{"compound": "(Al2O3)0.575(SiO2)0.252(ZrO2)0.173 glass", "method": "r2SCAN+rVV10", "remark": "a learned potential made the glass", "Cahill-Pohl minimum thermal conductivity at 300 K [W/(m K)]": 1.3, "Cahill-Pohl minimum thermal conductivity at high temperature [W/(m K)]": 1.6, "longitudinal speed of sound [km/s]": 7.20, "transverse speed of sound [km/s]": 3.94}
{"compound": "Si0.66Ca0.34O0.526N0.756 glass", "method": "r2SCAN+rVV10", "remark": "a learned potential made the glass", "Cahill-Pohl minimum thermal conductivity at 300 K [W/(m K)]": 1.3, "Cahill-Pohl minimum thermal conductivity at high temperature [W/(m K)]": 1.6, "longitudinal speed of sound [km/s]": 7.35, "transverse speed of sound [km/s]": 4.07}
{"compound": "amorphous Al58Zr35Hf7 oxide", "method": "r2SCAN+rVV10", "remark": "a learned potential made the glass", "Cahill-Pohl minimum thermal conductivity at 300 K [W/(m K)]": 1.2, "Cahill-Pohl minimum thermal conductivity at high temperature [W/(m K)]": 1.5, "longitudinal speed of sound [km/s]": 6.51, "transverse speed of sound [km/s]": 3.46}
{"compound": "(Al2O3)0.402(Y2O3)0.238(HfO2)0.361 glass", "method": "r2SCAN+rVV10", "remark": "a learned potential made the glass", "Cahill-Pohl minimum thermal conductivity at 300 K [W/(m K)]": 1.1, "Cahill-Pohl minimum thermal conductivity at high temperature [W/(m K)]": 1.2, "longitudinal speed of sound [km/s]": 5.71, "transverse speed of sound [km/s]": 3.11}
{"compound": "(SnO2)0.739(In2O3)0.087(ZnO)0.174 glass", "method": "r2SCAN+rVV10", "remark": "a learned potential made the glass", "Cahill-Pohl minimum thermal conductivity at 300 K [W/(m K)]": 0.94, "Cahill-Pohl minimum thermal conductivity at high temperature [W/(m K)]": 1.1, "longitudinal speed of sound [km/s]": 5.18, "transverse speed of sound [km/s]": 2.61}
{"compound": "(SiO2)0.851(Al2O3)0.064(CaO)0.085 glass", "method": "r2SCAN+rVV10", "remark": "a learned potential made the glass", "Cahill-Pohl minimum thermal conductivity at 300 K [W/(m K)]": 1.0, "Cahill-Pohl minimum thermal conductivity at high temperature [W/(m K)]": 1.2, "longitudinal speed of sound [km/s]": 5.91, "transverse speed of sound [km/s]": 3.47}
{"compound": "(Ta2O5)0.321(Al2O3)0.172(ZrO2)0.269(HfO2)0.239 glass", "method": "r2SCAN+rVV10", "remark": "a learned potential made the glass", "Cahill-Pohl minimum thermal conductivity at 300 K [W/(m K)]": 0.91, "Cahill-Pohl minimum thermal conductivity at high temperature [W/(m K)]": 1.0, "longitudinal speed of sound [km/s]": 4.71, "transverse speed of sound [km/s]": 2.57}
{"compound": "(Al2O3)0.667(Y2O3)0.135(TiO2)0.198 glass", "method": "r2SCAN+rVV10", "remark": "a learned potential made the glass", "Cahill-Pohl minimum thermal conductivity at 300 K [W/(m K)]": 1.3, "Cahill-Pohl minimum thermal conductivity at high temperature [W/(m K)]": 1.6, "longitudinal speed of sound [km/s]": 7.12, "transverse speed of sound [km/s]": 3.85}
{"compound": "amorphous Ti67Zr20Ta13 oxide", "method": "r2SCAN+rVV10", "remark": "a learned potential made the glass", "Cahill-Pohl minimum thermal conductivity at 300 K [W/(m K)]": 1.1, "Cahill-Pohl minimum thermal conductivity at high temperature [W/(m K)]": 1.3, "longitudinal speed of sound [km/s]": 5.87, "transverse speed of sound [km/s]": 3.13}
{"compound": "Si73C27 glass (at.%, 2.223 g/cc)", "method": "r2SCAN+rVV10", "remark": "a learned potential made the glass", "Cahill-Pohl minimum thermal conductivity at 300 K [W/(m K)]": 1.2, "Cahill-Pohl minimum thermal conductivity at high temperature [W/(m K)]": 1.4, "longitudinal speed of sound [km/s]": 7.70, "transverse speed of sound [km/s]": 4.91}
{"compound": "20Li2O·80GeO2 glass", "method": "r2SCAN+rVV10", "remark": "a learned potential made the glass", "Cahill-Pohl minimum thermal conductivity at 300 K [W/(m K)]": 0.89, "Cahill-Pohl minimum thermal conductivity at high temperature [W/(m K)]": 0.98, "longitudinal speed of sound [km/s]": 4.41, "transverse speed of sound [km/s]": 2.52}
{"compound": "(In2O3)0.613(SiO2)0.21(SnO2)0.097(WO3)0.081 glass", "method": "r2SCAN+rVV10", "remark": "a learned potential made the glass", "Cahill-Pohl minimum thermal conductivity at 300 K [W/(m K)]": 0.88, "Cahill-Pohl minimum thermal conductivity at high temperature [W/(m K)]": 0.97, "longitudinal speed of sound [km/s]": 4.87, "transverse speed of sound [km/s]": 2.45}
{"compound": "Si0.69Zr0.18Al0.13O0.63N0.87 glass", "method": "r2SCAN+rVV10", "remark": "a learned potential made the glass", "Cahill-Pohl minimum thermal conductivity at 300 K [W/(m K)]": 1.4, "Cahill-Pohl minimum thermal conductivity at high temperature [W/(m K)]": 1.8, "longitudinal speed of sound [km/s]": 7.91, "transverse speed of sound [km/s]": 4.40}
{"compound": "amorphous Si29Se40Te31", "method": "r2SCAN+rVV10", "remark": "a learned potential made the glass; its conductivities tend to be high", "Cahill-Pohl minimum thermal conductivity at 300 K [W/(m K)]": 0.22, "Cahill-Pohl minimum thermal conductivity at high temperature [W/(m K)]": 0.23, "longitudinal speed of sound [km/s]": 2.09, "transverse speed of sound [km/s]": 1.11}
{"compound": "amorphous Ge26As5Te44Se25", "method": "r2SCAN+rVV10", "remark": "a learned potential made the glass; its conductivities tend to be high", "Cahill-Pohl minimum thermal conductivity at 300 K [W/(m K)]": 0.26, "Cahill-Pohl minimum thermal conductivity at high temperature [W/(m K)]": 0.26, "longitudinal speed of sound [km/s]": 2.26, "transverse speed of sound [km/s]": 1.26}
{"compound": "amorphous Al56Si26Hf18 oxynitride with 50% N", "method": "r2SCAN+rVV10", "remark": "a learned potential made the glass", "Cahill-Pohl minimum thermal conductivity at 300 K [W/(m K)]": 1.3, "Cahill-Pohl minimum thermal conductivity at high temperature [W/(m K)]": 1.6, "longitudinal speed of sound [km/s]": 7.01, "transverse speed of sound [km/s]": 3.90}
{"compound": "Ge15As22Te63 glass (at.%)", "method": "r2SCAN+rVV10", "remark": "a learned potential made the glass; its conductivities tend to be high", "Cahill-Pohl minimum thermal conductivity at 300 K [W/(m K)]": 0.25, "Cahill-Pohl minimum thermal conductivity at high temperature [W/(m K)]": 0.25, "longitudinal speed of sound [km/s]": 2.25, "transverse speed of sound [km/s]": 1.22}
{"compound": "Si0.64Zr0.17Ca0.1Al0.09O1.172N0.456 glass", "method": "r2SCAN+rVV10", "remark": "a learned potential made the glass", "Cahill-Pohl minimum thermal conductivity at 300 K [W/(m K)]": 1.1, "Cahill-Pohl minimum thermal conductivity at high temperature [W/(m K)]": 1.4, "longitudinal speed of sound [km/s]": 6.50, "transverse speed of sound [km/s]": 3.62}
{"compound": "(HfO2)0.453(Sc2O3)0.164(ZrO2)0.289(Al2O3)0.094 glass", "method": "r2SCAN+rVV10", "remark": "a learned potential made the glass", "Cahill-Pohl minimum thermal conductivity at 300 K [W/(m K)]": 1.1, "Cahill-Pohl minimum thermal conductivity at high temperature [W/(m K)]": 1.2, "longitudinal speed of sound [km/s]": 5.61, "transverse speed of sound [km/s]": 2.94}
{"compound": "(In2O3)0.695(ZnO)0.203(WO3)0.102 glass", "method": "r2SCAN+rVV10", "remark": "a learned potential made the glass", "Cahill-Pohl minimum thermal conductivity at 300 K [W/(m K)]": 0.86, "Cahill-Pohl minimum thermal conductivity at high temperature [W/(m K)]": 0.95, "longitudinal speed of sound [km/s]": 4.81, "transverse speed of sound [km/s]": 2.35}
{"compound": "Hf0.7La0.23Al0.07O0.868N0.655 glass", "method": "r2SCAN+rVV10", "remark": "a learned potential made the glass", "Cahill-Pohl minimum thermal conductivity at 300 K [W/(m K)]": 0.83, "Cahill-Pohl minimum thermal conductivity at high temperature [W/(m K)]": 0.91, "longitudinal speed of sound [km/s]": 4.65, "transverse speed of sound [km/s]": 2.42}
{"compound": "(Al2O3)0.653(SiO2)0.264(TiO2)0.083 glass", "method": "r2SCAN+rVV10", "remark": "a learned potential made the glass", "Cahill-Pohl minimum thermal conductivity at 300 K [W/(m K)]": 1.4, "Cahill-Pohl minimum thermal conductivity at high temperature [W/(m K)]": 1.8, "longitudinal speed of sound [km/s]": 7.43, "transverse speed of sound [km/s]": 4.18}
{"compound": "C43Si31H26 glass (1.889 g/cc)", "method": "r2SCAN+rVV10", "remark": "a learned potential made the glass", "Cahill-Pohl minimum thermal conductivity at 300 K [W/(m K)]": 1.4, "Cahill-Pohl minimum thermal conductivity at high temperature [W/(m K)]": 1.9, "longitudinal speed of sound [km/s]": 8.10, "transverse speed of sound [km/s]": 5.07}
{"compound": "Si50Te50 glass (at.%)", "method": "r2SCAN+rVV10", "remark": "a learned potential made the glass; its conductivities tend to be high", "Cahill-Pohl minimum thermal conductivity at 300 K [W/(m K)]": 0.34, "Cahill-Pohl minimum thermal conductivity at high temperature [W/(m K)]": 0.35, "longitudinal speed of sound [km/s]": 2.94, "transverse speed of sound [km/s]": 1.65}
{"compound": "(Ta2O5)0.55(TiO2)0.357(BaO)0.093 glass", "method": "r2SCAN+rVV10", "remark": "a learned potential made the glass", "Cahill-Pohl minimum thermal conductivity at 300 K [W/(m K)]": 0.78, "Cahill-Pohl minimum thermal conductivity at high temperature [W/(m K)]": 0.84, "longitudinal speed of sound [km/s]": 4.13, "transverse speed of sound [km/s]": 2.29}
{"compound": "(Ta2O5)0.8(Y2O3)0.14(Al2O3)0.06 glass", "method": "r2SCAN+rVV10", "remark": "a learned potential made the glass", "Cahill-Pohl minimum thermal conductivity at 300 K [W/(m K)]": 0.77, "Cahill-Pohl minimum thermal conductivity at high temperature [W/(m K)]": 0.83, "longitudinal speed of sound [km/s]": 4.09, "transverse speed of sound [km/s]": 2.22}
{"compound": "Al0.5Hf0.5O0.7N0.7 glass", "method": "r2SCAN+rVV10", "remark": "a learned potential made the glass", "Cahill-Pohl minimum thermal conductivity at 300 K [W/(m K)]": 1.1, "Cahill-Pohl minimum thermal conductivity at high temperature [W/(m K)]": 1.2, "longitudinal speed of sound [km/s]": 5.59, "transverse speed of sound [km/s]": 3.02}
{"compound": "62.5Al2O3·37.5P2O5 glass", "method": "r2SCAN+rVV10", "remark": "a learned potential made the glass", "Cahill-Pohl minimum thermal conductivity at 300 K [W/(m K)]": 1.2, "Cahill-Pohl minimum thermal conductivity at high temperature [W/(m K)]": 1.4, "longitudinal speed of sound [km/s]": 6.25, "transverse speed of sound [km/s]": 3.60}
{"compound": "C80Si20 glass (3.013 g/cc)", "method": "r2SCAN+rVV10", "remark": "a learned potential made the glass", "Cahill-Pohl minimum thermal conductivity at 300 K [W/(m K)]": 1.8, "Cahill-Pohl minimum thermal conductivity at high temperature [W/(m K)]": 3.7, "longitudinal speed of sound [km/s]": 12.5, "transverse speed of sound [km/s]": 7.45}
{"compound": "Ga12Ge46Sb11Se31 glass (at.%)", "method": "r2SCAN+rVV10", "remark": "a learned potential made the glass; its conductivities tend to be high", "Cahill-Pohl minimum thermal conductivity at 300 K [W/(m K)]": 0.44, "Cahill-Pohl minimum thermal conductivity at high temperature [W/(m K)]": 0.46, "longitudinal speed of sound [km/s]": 3.36, "transverse speed of sound [km/s]": 1.94}
{"compound": "Si0.58Al0.33Sr0.09O0.698N0.698 glass", "method": "r2SCAN+rVV10", "remark": "a learned potential made the glass", "Cahill-Pohl minimum thermal conductivity at 300 K [W/(m K)]": 1.3, "Cahill-Pohl minimum thermal conductivity at high temperature [W/(m K)]": 1.7, "longitudinal speed of sound [km/s]": 7.75, "transverse speed of sound [km/s]": 4.38}
{"compound": "In5Ge9As5Se81 glass (at.%)", "method": "r2SCAN+rVV10", "remark": "a learned potential made the glass; its conductivities tend to be high", "Cahill-Pohl minimum thermal conductivity at 300 K [W/(m K)]": 0.25, "Cahill-Pohl minimum thermal conductivity at high temperature [W/(m K)]": 0.26, "longitudinal speed of sound [km/s]": 2.16, "transverse speed of sound [km/s]": 1.16}